CsCl-type PdLu, (110) slab | GGA-PBE | surface energy σ: 1.07 J/m2
intermetallic YScAg2 (Fm-3m, no. 225), (110) slab | GGA-PBE | surface energy σ: 1.02 J/m2
SnF4 (Fdd2), (111) surface | r2SCAN+rVV10 | surface energy σ: 0.39 J/m2
RhB3S3 (Cm, no. 8), (021) slab | r²SCAN (remark: may be polar) | surface energy σ: 1.11 J/m2